First-principles data

We ran DFT (PBEsol) on fcc Ir in Fm-3m and found that its single-crystal elastic constant C44 is 283.7 GPa, its Poisson's ratio (Hill) is 0.241, its longitudinal sound velocity vl (polycrystalline) is 5.593 km s⁻¹, its speed of sound (shear waves, polycrystal) is 3.268 km s⁻¹ and its Debye temperature from elastic constants is 447.2 K. In the lab, it shows a C44 of 256 GPa (single crystal, 300 K), a Poisson's ratio of 0.26 (fcc, 293 K), a longitudinal speed of sound of 5285 m/s (polycrystal, 293 K), a transverse speed of sound of 3050 m/s (fcc) and a Debye temperature of 420 K (calorimetric, limit T to 0 K). When Al2NP in P-4m2 is calculated with r2SCAN meta-GGA, the single-crystal elastic constant C44 is 97.34 GPa, the Poisson's ratio (Hill) is 0.262, the calculated Vickers hardness (empirical relation) is 11.11 GPa, the longitudinal sound velocity vl (polycrystalline) is 9.062 km s⁻¹, the speed of sound (shear waves, polycrystal) is 5.149 km s⁻¹ and the Debye temperature from elastic constants is 694.1 K. We ran MACE-MPA-0 (machine-learned potential) on AuNiSnBi in P3m1 and found that its single-crystal elastic constant C44 is 34.57 GPa, its Poisson's ratio (Hill) is 0.346, its longitudinal sound velocity vl (polycrystalline) is 3.294 km s⁻¹, its speed of sound (shear waves, polycrystal) is 1.597 km s⁻¹ and its Debye temperature from elastic constants is 191.2 K. When Sn3Pb3Si2 in P3m1 is calculated with SevenNet-l3i5 (machine-learned potential), the single-crystal elastic constant C44 is 7.39 GPa. When YAl2GaN4 in I4/mmm is calculated with PET-OMAD-S (machine-learned potential), the single-crystal elastic constant C44 is 15.66 GPa and the Poisson's ratio (Hill) is 0.365. We ran Stillinger-Weber (force field) on Zn2SSe in P3m1 and found that its single-crystal elastic constant C44 is 35.41 GPa. When hexagonal cadmium telluride (relaxed from Cmc2_1) is calculated with Stillinger-Weber (force field), the single-crystal elastic constant C44 is 14.13 GPa, the energy relative to wurtzite is 0.00 meV per atom, the Poisson's ratio (Hill) is 0.269, the longitudinal sound velocity vl (polycrystalline) is 2.894 km s⁻¹, the speed of sound (shear waves, polycrystal) is 1.628 km s⁻¹ and the Debye temperature from elastic constants is 165.8 K. As measured, CdTe (sphalerite, F-43m) has a Debye temperature of 163 K (0 K). As measured, CdTe (zincblende, F-43m) has a Poisson's ratio of 0.41, a longitudinal speed of sound of 3.4 km/s (300 K) and a transverse speed of sound of 1.7 km/s (300 K). We ran PET-OMat-S (machine-learned potential) on HfW2Ge3Si3 in I4mm and found that its single-crystal elastic constant C44 is 133.9 GPa, its Poisson's ratio (Hill) is 0.220, its longitudinal sound velocity vl (polycrystalline) is 5.499 km s⁻¹, its speed of sound (shear waves, polycrystal) is 3.296 km s⁻¹ and its Debye temperature from elastic constants is 437.1 K. We ran r2SCAN meta-GGA on ZnLi in Pm-3m and found that its single-crystal elastic constant C44 is 50.94 GPa and its Poisson's ratio (Hill) is 0.295. When ordered Sn0.125Si0.875 in P-4m2 is calculated with PET-OMat-S (machine-learned potential), the single-crystal elastic constant C44 is 59.56 GPa, the Poisson's ratio (Hill) is 0.236, the calculated Vickers hardness (empirical relation) is 7.460 GPa, the longitudinal sound velocity vl (polycrystalline) is 6.938 km s⁻¹, the speed of sound (shear waves, polycrystal) is 4.080 km s⁻¹ and the Debye temperature from elastic constants is 480.1 K. We ran PET-OMat-S+D3(BJ) (machine-learned potential) on TiSnS2Se2 in P3m1 and found that its single-crystal elastic constant C44 is 5.28 GPa. When CdBeSSe in P3m1 is calculated with PET-MAD-S 1.6+D3(BJ) (machine-learned potential), the single-crystal elastic constant C44 is 22.32 GPa, the Poisson's ratio (Hill) is 0.326, the longitudinal sound velocity vl (polycrystalline) is 4.565 km s⁻¹, the speed of sound (shear waves, polycrystal) is 2.317 km s⁻¹ and the Debye temperature from elastic constants is 282.0 K. We ran PET-OMat-S (machine-learned potential) on ordered Cd0.5Zn0.5F2 in I41/a and found that its single-crystal elastic constant C44 is 13.21 GPa, its Poisson's ratio (Hill) is 0.409, its longitudinal sound velocity vl (polycrystalline) is 4.174 km s⁻¹, its speed of sound (shear waves, polycrystal) is 1.638 km s⁻¹ and its Debye temperature from elastic constants is 233.9 K. When In2NAs in P-4m2 is calculated with PET-MAD-S 1.6 (machine-learned potential), the single-crystal elastic constant C44 is 41.84 GPa, the Poisson's ratio (Hill) is 0.327, the calculated Vickers hardness (empirical relation) is 5.148 GPa, the longitudinal sound velocity vl (polycrystalline) is 4.606 km s⁻¹, the speed of sound (shear waves, polycrystal) is 2.335 km s⁻¹ and the Debye temperature from elastic constants is 281.8 K. When Ba2TiPbO6 in Fm-3m is calculated with DFT-LDA, the single-crystal elastic constant C44 is 89.94 GPa. We ran DFT (PBEsol) on Ag3Hg in Pm-3m and found that its single-crystal elastic constant C44 is 42.60 GPa, its Poisson's ratio (Hill) is 0.382, its longitudinal sound velocity vl (polycrystalline) is 3.445 km s⁻¹, its speed of sound (shear waves, polycrystal) is 1.506 km s⁻¹ and its Debye temperature from elastic constants is 194.6 K.